When trigonal Sr3(SH)4S (P-3m1, No. 164) is calculated with r²SCAN+rVV10, the electrons per atom (filled shells, H 1s) is 0.6, the band centre from the valence band top (filled shells, H 1s) is -5.97 eV, the electrons per atom (filled shells, S 3p) is 5.1 and the band centre from the valence band top (filled shells, S 3p) is -1.40 eV. We ran r²SCAN+rVV10 on MgCd5Cl12 (C2/m) and found that its electron mass within layers is 0.38 m_e, its electron density of states mass is 0.40 m_e, its effective density of conduction states at 300 K is 6.3e+18 per cm³, its distance to the next conduction band is 0.77 eV, its hole mass is 7.5 m_e and its hole mass within layers is 8.4 m_e.